DFT results

formula, space group, functional, remark, result
Na2S2O6, Fdd2, DFT-r2SCAN, -, density 2.00 g/cm³; energy above competing phases 112 meV/atom; cohesive energy 4.14 eV/atom
VAgF₇, No. 5, r²SCAN+U, -, net magnetic moment 0.00 μB per atom
TiNa₂TeO₆, No. 146, r²SCAN+rVV10, -, shear modulus 45 GPa; Young's modulus 117 GPa
BaS₂O₇ (barium pyrosulfate), No. 5, DD-r²SCANH with spin-orbit coupling, -, excess of the least direct gap over the band gap by DD-r2SCANH 0.10 eV
AlY₂Ge₂, No. 71, DFT-PBE, -, net magnetic moment 0.00 μB per atom
GaCuHf₂Sb₂, No. 115, DFT-r2SCAN, -, formation energy -0.21 eV per atom
Pd₄FeP, No. 63, DFT-r2SCAN, the magnetic order is undecided, net magnetic moment 0.64 μB per atom
ScBe₂F₇, No. 5, PBE0, -, formation energy -3.71 eV per atom
KCaSb, P4/nmm, DFT-r2SCAN, -, formation energy -0.99 eV per atom
Na₂CoP₂O₇ (sodium cobalt pyrophosphate), No. 15, DFT-r2SCAN, -, net magnetic moment 0.00 μB per atom
AsI₃ (arsenic triiodide), No. 2, r²SCAN+D4, -, theoretical least direct gap 2.21 eV
TlNaF₄, No. 141, DFT-HSE06, -, theoretical least direct gap 4.15 eV
SnHgNb₄Ti₂, No. 47, DFT-r2SCAN, -, volume 18.2 Å³ per atom
Ni₃MnKAs₃, No. 63, r²SCAN+rVV10, -, net magnetic moment 0.00 μB per atom
Mo₂KF₆, No. 119, r²SCAN+U, -, formation energy -2.62 eV per atom
FeLi₂TeO₆, No. 1, r²SCAN+U, -, formation energy -1.60 eV per atom